First-principles data

PBEsol gives monoclinic Mg2Zn2SnSiO8 (space group #12) an electron effective mass of 0.30 electron masses. GLLB-SC predicts that Mg2Cd2Te3S (space group Cm) has an electron effective mass of 0.20 electron masses. PBEsol gives monoclinic Be6Hg2MgZn3Te12 (space group #8) (remark: doubtful) an electron effective mass of 0.36 electron masses. PBEsol predicts that rhombohedral K3InF4 (space group #160) has an electron effective mass of 0.70 electron masses. PBEsol gives tetragonal Ag2CdO4 (space group #88) an electron effective mass of 2.62 electron masses. mBEEF gives monoclinic In2HfSiO7 (space group #8) an electron effective mass of 0.45 electron masses. LDA predicts that trigonal RhTeBr (space group #156) has an electron effective mass of 0.86 electron masses. PBEsol predicts that orthorhombic HgZn2SSe2 (space group #44) has an electron effective mass of 0.05 electron masses. EV93 predicts that monoclinic ordered AlP0.8Sb0.2 (space group #8) (remark: doubtful) has an electron effective mass of 0.37 electron masses. rev-vdW-DF2 gives monoclinic GaTe (space group #12) an electron effective mass of 0.13 electron masses. r2SCAN gives LaSc3O6 (space group R3) (remark: doubtful) an electron effective mass of 3.83 electron masses. PBEsol gives rhombohedral Rb5CuBiSb (space group #160) an electron effective mass of 0.15 electron masses. HSE06 predicts that Sr5O4 (space group I4/m) (remark: doubtful) has an electron effective mass of 0.69 electron masses. mBJ predicts that rhombohedral Rh4BiP3S4 (space group #146) (remark: doubtful) has an electron effective mass of 1.08 electron masses. MS-PBEl predicts that KAlS2 (space group C2/c) has an electron effective mass of 0.37 electron masses. r²SCAN+rVV10 gives a sheet of PbCdSn2S4 (space group Pm) (1 layer) an electron effective mass of 0.14 electron masses.